First-principles data

- Ge, vanadium at a substitutional site, at the measured lattice, charge -1, spin 1, about Td symmetry, nucleus: Ge with 4 Ge at 2.44 to 2.45 Å, 4.02 Å from the atom with the most spin, mean of 12 alike: HSE06 (remark: the isotropic part lacks core polarization) isotropic ⁷³Ge hyperfine coupling a -2.56 MHz, axial ⁷³Ge hyperfine coupling b (A∥ = a + 2b) -0.06 MHz
- quartz-type GeO2, fluorine-fluorine pair (F_O–F_O), charge +1, spin 1/2, about C1 symmetry, nucleus: Ge with 4 O at 1.73 to 1.74 Å, 3.39 Å from the atom with the most spin: HSE06 (remark: this charge is never the stable one; the isotropic part lacks core polarization) isotropic ⁷³Ge hyperfine coupling a -30.5 MHz, axial ⁷³Ge hyperfine coupling b (A∥ = a + 2b) -1.63 MHz
- zinc blende Si0.5Ge0.5, gallium-hydrogen pair (Ga_Si–H_i), an ordered alloy, charge -1, spin 1/2, about Cs symmetry, nucleus: Ge with 4 Si at 2.39 to 2.40 Å, 5.8 Å from the atom with the most spin, mean of 2 alike: PBEsol on HSE06 geometries (remark: this charge is never the stable one; probably depends on the cell's size; the isotropic part lacks core polarization) isotropic ⁷³Ge hyperfine coupling a -18.3 MHz, axial ⁷³Ge hyperfine coupling b (A∥ = a + 2b) -0.17 MHz
- GaN, cadmium-germanium pair (Cd_Ga–Ge_Ga), charge +1, spin 1/2, about C1 symmetry, nucleus: Ge with 4 N at 1.83 to 1.89 Å, part of the defect, 3.92 Å from the atom with the most spin: HSE06 (remark: the isotropic part lacks core polarization) isotropic ⁷³Ge hyperfine coupling a 0.84 MHz, axial ⁷³Ge hyperfine coupling b (A∥ = a + 2b) -0.03 MHz